We ran DD-RSH-CAM with spin-orbit coupling on LiLaMo$_{6}$Se$_{6}$S$_{2}$ (space group P1, #1) and found that its calculated excess of the least direct gap over the band gap by DD-RSH-CAM is 0.22 eV.
We ran r²SCAN on Ti5C3O2 (space group R-3m) and found that its shear modulus is 140 GPa and its Young's modulus is 352 GPa.
We ran r²SCAN on LiNi$_{8}$Ga$_{3}$O$_{16}$ (space group Pm, #6) and found that its bulk modulus is 202 GPa.
We ran r²SCAN on Zn2Sn3Ta2O13 (space group P21/c) and found that its shear modulus is 71 GPa and its Young's modulus is 186 GPa.